HfTiVTe6 (P3m1, No. 156), in the HfZrVTe6 lattice
functional: PBE+D3(BJ)
DOS near EF (about ±0.2 eV): 0.535 states/eV per atom
spin polarization around the Fermi energy: 39.70 %
highest spin moment of any atom: 1.348 μ_B

Ga2AlInAsBi3 (Cm)
functional: r²SCAN
remark: doubtful
DOS near EF (about ±0.2 eV): 0.036 states/eV per atom

Au3AgCuIn (P-6m2), at 2.5 GPa
functional: GGA-PBE
DOS near EF (about ±0.2 eV): 0.281 states/eV per atom

RuCuGa4 (Pmmm, No. 47), (001) plane strained biaxially by +1.5%, remaining dimensions unchanged
functional: GGA-PBE
DOS near EF (about ±0.2 eV): 0.362 states/eV per atom

V3NbC4 (P4/mmm), on the lattice of Ta3NbC4
functional: GGA-PBE
DOS near EF (about ±0.2 eV): 0.660 states/eV per atom

TiVO4 (I-4m2)
functional: LDA
DOS near EF (about ±0.2 eV): 0.541 states/eV per atom
spin polarization around the Fermi energy: 91.15 %
highest spin moment of any atom: 1.013 μ_B

hexagonal close-packed Zr, biaxially strained by +3% in the (10-10) plane
functional: GGA-PBE
DOS near EF (about ±0.2 eV): 1.168 states/eV per atom
average band velocity magnitude at EF: 3.095 10⁵ m/s
strain energy Es: 20.96 meV atom⁻¹
mean in-plane normal stress in the tension-positive convention: 4.464 GPa

CoPt2NiSi4 (Pm, No. 6), at 1.5 GPa
functional: rev-vdW-DF2
DOS near EF (about ±0.2 eV): 0.297 states/eV per atom

W4N3 (I4/mmm, No. 139)
functional: GGA-PBEsol
DOS near EF (about ±0.2 eV): 0.677 states/eV per atom

SnGa2Te4 (I-4m2, No. 119), at 4 GPa
functional: LDA
DOS near EF (about ±0.2 eV): 0.457 states/eV per atom

AlB2-type VB2
functional: WC
DOS near EF (about ±0.2 eV): 0.411 states/eV per atom
average band velocity magnitude at EF: 4.833 10⁵ m/s

ZrNbF6 (Fm-3m, No. 225), biaxially strained by -1.5% in the (001) plane
functional: GGA-PBE
DOS near EF (about ±0.2 eV): 1.006 states/eV per atom
strain energy Es: 6.912 meV atom⁻¹
mean in-plane normal stress in the tension-positive convention: -4.400 GPa